First-principles data

Q: What does PBEsol ΔSCF on r2SCAN+rVV10 geometries give for a Cl atom (in Cl4Mo; bonded to Mo, and to Ir of the surface; Cl-Mo 2.50 Å, Cl-surface Ir 2.40 Å; one of 2 alike) of reacted MoCl5 (split into Cl4Mo (on Ir and O) and Cl (on Ir)) on Ir(111), with a quarter layer of O in fcc hollows (2×2) (coverage 0.98 per nm²) (remark: its lab check passed, but had no case like this; other products may be lower)?
A: The Cl 2p3/2 binding energy (referenced to the Fermi level, calibrated to one measured line) is 198.24 eV.

Q: What does r2SCAN+rVV10 give for the band of the Mo-O stretch of O bonded to Mo (the lower in wavenumber of 2 such; one mode per cell) at the reacting site after the step S-H* + MoO2Cl2 → S-MoO2Cl* + HCl on Ge(100)-(2×1) surface made up of H–Ge–Ge–SH dimers with all SH groups on one side of the row (1.3 nm² per periodic cell) (remark: the product may have lower forms)?
A: The mean internuclear distance r of the bonds taking part in the stretch is 1.708 angstrom and the Cartesian force constant of the bonded pair projected onto the bond axis is 43.1 eV/Å².

Task: estimate the r2SCAN on r2SCAN+rVV10 geometries result for a surface Ti atom (bonded to 4 O and F, and to I of the adsorbate; 1.7 Å below the adsorbate-free surface's top heavy atom) beside reacted SiH2I2 (split into FH2ISi (with F from the slab, with no bond to the surface) and I (on Ti)) on fluorine-terminated anatase TiO₂(101) (5.2 terminal F/nm², 5.2 bridging F/nm²) (surface coverage 0.86 nm⁻²) (remark: other products may be lower).
Answer: net Bader charge of the titanium atom in the ground state 2.19 e

Task: estimate the r2SCAN ΔSCF on r2SCAN+rVV10 geometries result for an N atom (in C8H19N2Ta; bonded to C and Ta) of the adsorbed product of the step O-H* + O-Ta(NtBu)(NEt2)2* → (O)2Ta(NtBu)(NEt2)* + HNEt2 (earlier: Ta(NtBu)(NEt2)3 binds at O-H and loses NEt2 as HNEt2) on amorphous Ta2O5 with 4.7 OH per nm² (coverage 0.79 per nm²) (remark: its lab check passed, but had no case like this; one small patch, and a learned potential made the glass; the surface is metastable, as it has a lower form; the product may have lower forms).
Answer: binding energy E_b of the nitrogen 1s level with respect to the vacuum level of the surface without adsorbates (calibrated to one measured line) 401.01 eV

Q: What does dielectric-dependent range-separated hybrid r2SCAN give for Co on Pd's site in free-standing monolayer PdS2 (pentagonal) (remark: a charge is only barely stable)?
A: The lowest-energy charge state for a mid-gap Fermi level is 0.00 e, the most positive stable charge state is 1 e and the lowest accessible stable charge state q is -1 e.

Q: What does r2SCAN+rVV10 give for the reaction H* → H(g) (desorption of a radical) at a surface In atom on otherwise clean (110)-oriented InSb surface (with a bare neighbouring Sb atom, 1.80 nm² surface cell) (remark: not checked against measurements)?
A: The energy of desorption is 1.54 eV.

Task: estimate the DFT-r2SCAN result for H interstitial in amorphous In-Zn-O (In:Zn = 1:2) (156-atom cell, configuration 7) (remark: a learned potential made the glass; the activation energy is too high, to judge by measurements; corrected for the glass's own relaxation).
Answer: macroscopic migration barrier, highest saddle on the easiest long-range path minus deepest-site energy, q = +1 0.97 eV

Q: What does r2SCAN+rVV10 on rev-vdW-DF2 geometries give for an ordered monolayer of the alkyne C14H26 (R-C≡CH → RCC* + ½ H2, R = dodecyl) on bare Rh(111) (4.02 molecules per nm², 1 per cell) (remark: not checked against measurements)?
A: The ΔE_rxn per molecule (vs uncoated surface + gas, negative if favourable) is -3.29 eV and the work function Φ of the uncoated substrate is 5.24 eV.